Calculated properties

beta-GaO(OH) by HSE06 → calculated min. direct gap 5.21 eV [measured: GaO(OH) (α, Pnma): optical gap = 5.27 eV (direct allowed transition, sol-gel dip-coated film on quartz, UV-VIS absorption)]
RbSrCuC4 (Pmm2) by HSE06 → calculated min. direct gap 2.32 eV, ρ 3.42 g cm⁻³